First-principles data

PBEsol run on Si: the Si(001) surface with 1 P and 1 H added, structure 26a364 finished: energy difference ΔE with respect to the starting configuration = -1.38 eV